First-principles data

1. rhombohedral Hg (R-3m): DFT (r2SCAN) bare plasma frequency ωpl 7.44 eV, Fermi velocity vF (rms) 14.0 ×10⁵ m/s, product of resistivity and mean free path 12.7 ×10⁻¹⁶ Ω m², ωp,min 7.00 eV, maximum Drude plasma frequency 8.24 eV, ρλ product along the best axis 10.7 ×10⁻¹⁶ Ω m²
2. La6SeCl8 (R-3): r2SCAN+rVV10 bare plasma frequency ωpl 2.96 eV, Fermi velocity vF (rms) 4.19 ×10⁵ m/s, product of resistivity and mean free path 25.4 ×10⁻¹⁶ Ω m², ωp,min 0.28 eV, maximum Drude plasma frequency 3.62 eV, ρλ product along the best axis 17.0 ×10⁻¹⁶ Ω m²
3. tetragonal CaMg4Ag2 (P42/mnm): DFT (r2SCAN) bare plasma frequency ωpl 5.50 eV, Fermi velocity vF (rms) 8.32 ×10⁵ m/s, product of resistivity and mean free path 14.2 ×10⁻¹⁶ Ω m², ωp,min 5.30 eV, maximum Drude plasma frequency 5.87 eV, ρλ product along the best axis 12.5 ×10⁻¹⁶ Ω m²
4. Ni3Ir2Cu (Fddd): DFT (r2SCAN) bare plasma frequency ωpl 3.37 eV, Fermi velocity vF (rms) 2.33 ×10⁵ m/s, product of resistivity and mean free path 11.5 ×10⁻¹⁶ Ω m², ωp,min 2.43 eV, maximum Drude plasma frequency 4.23 eV, ρλ product along the best axis 7.96 ×10⁻¹⁶ Ω m²
5. monoclinic Mg(NO3)3 (Cc): DFT (r2SCAN) bare plasma frequency ωpl 0.37 eV, Fermi velocity vF (rms) 0.44 ×10⁵ m/s, product of resistivity and mean free path 177 ×10⁻¹⁶ Ω m², ωp,min 0.14 eV, maximum Drude plasma frequency 0.60 eV, ρλ product along the best axis 72.4 ×10⁻¹⁶ Ω m²
6. monoclinic Ba5PdAu (C2/c): DFT (r2SCAN) bare plasma frequency ωpl 1.34 eV, Fermi velocity vF (rms) 2.66 ×10⁵ m/s, product of resistivity and mean free path 76.9 ×10⁻¹⁶ Ω m², ωp,min 1.12 eV, maximum Drude plasma frequency 1.60 eV, ρλ product along the best axis 57.4 ×10⁻¹⁶ Ω m²
7. monoclinic La6Zn2C (P21/c): DFT (r2SCAN) bare plasma frequency ωpl 1.61 eV, Fermi velocity vF (rms) 1.98 ×10⁵ m/s, product of resistivity and mean free path 40.9 ×10⁻¹⁶ Ω m², ωp,min 1.47 eV, maximum Drude plasma frequency 1.78 eV, ρλ product along the best axis 33.7 ×10⁻¹⁶ Ω m²
8. orthorhombic NbFe6Al5 (Immm): DFT (r2SCAN) bare plasma frequency ωpl 2.39 eV, Fermi velocity vF (rms) 2.34 ×10⁵ m/s, product of resistivity and mean free path 21.1 ×10⁻¹⁶ Ω m², ωp,min 1.23 eV, maximum Drude plasma frequency 3.28 eV, ρλ product along the best axis 11.3 ×10⁻¹⁶ Ω m²